Calculated properties

[PBE0@PBE] LiBS2 in R3m, #160: theoretical smallest direct gap = 2.858 eV
[B3LYP] KScF4 in I-4m2, #119: theoretical smallest direct gap = 8.284 eV
[DFT-PBE] Ga5AlN6 in P31m, +0.75% biaxial strain in the (0001) plane: theoretical smallest direct gap = 2.015 eV
[GW (G0W0 from LDA)] Cu2O in Pn-3m, #224, -1.2% biaxial strain in the (110) plane: theoretical smallest direct gap = 1.368 eV; vs measured: unstrained Cu2O (cuprite, Pn-3m): band gap 2.1 eV
[HSE06@PBE] α-Ga2O3 in R-3c, #167, +0.8% biaxial strain in the (0001) plane: theoretical smallest direct gap = 4.394 eV; vs measured: unstrained Ga2O3 (α (corundum), R-3c): smallest direct gap 5.3 eV
[PBE0@PBE] Na2H2SbBr in Pm, on the lattice of Na2H2SbCl: theoretical smallest direct gap = 2.057 eV
[GW (G0W0 from PBE)] GeSi3O8 in Immm, #71: theoretical smallest direct gap = 6.559 eV
[GW (G0W0 from PBE)] galena (PbS) in Fm-3m: theoretical smallest direct gap = 0.786 eV; vs measured: smallest direct gap 0.41 eV (rocksalt, 300 K, direct)
[DFT-HSE06] HfSSe in P3m1, #156, +2.25% shear strain between [1-100] and [0001]: theoretical smallest direct gap = 2.437 eV
[DFT-PBE] TaSbO5 in I4mm, #107, at 2.5 GPa: theoretical smallest direct gap = 2.157 eV
[DFT-HSE06] CdSiCS in P3m1, #156, -1.5% uniaxial strain along [0001]: theoretical smallest direct gap = 2.209 eV
[PBE+D3(BJ)] wurtzite CdSe in P63mc: theoretical smallest direct gap = 0.756 eV; vs measured: band gap 1.74 eV (α, 298 K)
[GW (G0W0 from PBE)] cubic BaTiO3 in Pm-3m: theoretical smallest direct gap = 3.205 eV; vs measured: band gap 3.41 eV (thermal gap from high-temperature equilibrium conductivity (above 600 C), conductivity minimum vs PO2)
[HSE06@PBE] 2H-SiC in P63mc, +1.12% shear strain between [0001] and [1-100]: theoretical smallest direct gap = 5.075 eV; vs measured: unstrained SiC (3C, F-43m): smallest direct gap 6.0 eV (298 K)
[DFT-PBE] ZrSi2O6 in C222, #21, at 3 GPa: theoretical smallest direct gap = 5.412 eV
[HSE06@PBE] BaAlSiH in P3m1, #156, +0.5% biaxial strain in the (0001) plane: theoretical smallest direct gap = 1.509 eV
[DFT (LDA)] alpha-NaAlO2 in R-3m, #166, +2.4% biaxial strain in the (0001) plane: theoretical smallest direct gap = 4.355 eV
[GW (G0W0 from PBE)] Ba2LaNbO6 in Fm-3m, #225: theoretical smallest direct gap = 4.370 eV
[DFT-PBE] CaCdF4 in P4/mmm, #123, +1.6% biaxial strain in the (100) plane, other dimensions held: theoretical smallest direct gap = 4.118 eV
[GW (G0W0 from PBE)] AlBN2 in P3m1, #156, -1.2% biaxial strain in the (0001) plane: theoretical smallest direct gap = 6.761 eV
[GW (G0W0 from PBE)] Ba2SnTiO6 in Amm2, #38, +1% biaxial strain in the (001) plane, other dimensions held: theoretical smallest direct gap = 3.994 eV
[DFT-PBEsol] GeSiO4 in P-421m, +2% biaxial strain in the (001) plane, other dimensions held: theoretical smallest direct gap = 2.559 eV
[PBE0@PBE] Al8AsP3Sb4 in R3m, #160, at 3 GPa: theoretical smallest direct gap = 1.593 eV
[HSE06@PBE] Si in I-43m, +3.6% uniaxial strain along [001]: theoretical smallest direct gap = 1.768 eV; vs measured: unstrained Si (Fd-3m): smallest direct gap 3.4 eV (298 K, at Γ)
[GW (G0W0 from PBEsol)] HfSnO4 in Cmmm, #65, -1.5% uniaxial strain along [010]: theoretical smallest direct gap = 3.778 eV
[HSE06@PBE] InGaAl2O6 in R3, #146, +1% uniaxial strain along [0001]: theoretical smallest direct gap = 5.121 eV
[DFT-HSE06] cubic Ag2O in Pn-3m, -1.6% biaxial strain in the (110) plane (remark: doubtful: the step to a band edge, which was taken from another method's bands, may not hold here): theoretical smallest direct gap = 1.187 eV; vs measured: unstrained Ag2O (Pn-3m): band gap 1.2 eV
[DFT-PBEsol] wurtzite BeS: theoretical smallest direct gap = 4.972 eV
[HSEsol] HfZrSnSe6, 2D form: theoretical smallest direct gap = 1.216 eV
[DFT-r2SCAN] SrZr3O6 in R32: theoretical smallest direct gap = 0.350 eV
[HSE06@PBE] CdZnTe2 in R3m, +3.6% shear strain between [1-100] and [0001]: theoretical smallest direct gap = 1.500 eV
[HSE06@PBE] SnGe3TeSe3 in Pm, #6, +2.4% biaxial strain in the (001) plane: theoretical smallest direct gap = 1.226 eV